Q: What does r2SCAN with HSE06 band edges give for As-site Sn (Sn_As) in CuAu-ordered Ga0.5Al0.5As (ordered alloy, under the most favorable growth conditions for the defect, Δμ_Sn = 0 eV and Δμ_As = -0.9 eV relative to the elemental phases) (remark: the defect may not keep this charge in a larger cell; not checked against measurements)?
A: The energy of formation for net charge +1 with the electron chemical potential at the VBM is 1.85 eV.

Q: What does r2SCAN with HSE06 band edges give for an Ag interstitial (Ag_i) in wurtzite aluminum nitride (under the most favourable growth conditions for the dopant, Δμ_Ag = 0 eV relative to the elemental phase) (remark: a lower state may be missing; the defect may not keep this charge in a larger cell; an unsure finite-size correction; not checked against measurements)?
A: The energy of formation for net charge +3 with the electron chemical potential at the VBM is 4.47 eV.

Task: estimate the r2SCAN with HSE06 band edges result for interstitial N in CaF2 (Fm-3m) (in the growth that favours it most, with chemical potentials relative to the elements of -1.03 eV for N) (remark: a lower state may be missing; not checked against measurements).
Answer: energy of formation for net charge +2 with the electron chemical potential at the VBM 2.37 eV, energy of formation for net charge +1 with the electron chemical potential at the VBM 4.07 eV, energy of formation for net charge 0 with the electron chemical potential at the VBM 7.87 eV, energy of formation for net charge -1 with the electron chemical potential at the VBM 12.65 eV, energy of formation for net charge -2 with the electron chemical potential at the VBM 18.80 eV and formation energy ΔEf with the Fermi level at the center of the bandgap 7.87 eV

Q: What does r2SCAN with HSE06 band edges give for Zr-site Cr (Cr_Zr) in ordered PbZr0.5Ti0.5O3 (R3m) (dopant-favourable growth limit, (Δμ_Cr, Δμ_Zr) = (-3.9, -8.27) eV with respect to the elements) (remark: not checked against measurements)?
A: The energy of formation for net charge +2 with the electron chemical potential at the VBM is -2.01 eV, the energy of formation for net charge +1 with the electron chemical potential at the VBM is -0.83 eV, the energy of formation for net charge 0 with the electron chemical potential at the VBM is 0.41 eV and the energy of formation for net charge -1 with the electron chemical potential at the VBM is 1.76 eV.